Calculated properties

[r2SCAN meta-GGA] Sc4Hf2Sn3N3 (space group C2/c): n(Sc 3d) per atom summed over filled states = 1.8, centre of gravity of the occupied Sc 3d states with respect to the Fermi energy = -2.70 eV, n(Hf 5d) per atom summed over filled states = 2.8, centre of gravity of the occupied Hf 5d states with respect to the Fermi energy = -3.21 eV, n(Sn 5s) per atom summed over filled states = 1.4, centre of gravity of the occupied Sn 5s states with respect to the Fermi energy = -7.76 eV
[r2SCAN+rVV10] La7CoCl12 (space group R-3): n(Cl 3p) per atom summed over filled states = 5.4, occupied Cl 3p band center relative to the valence band maximum = -5.93 eV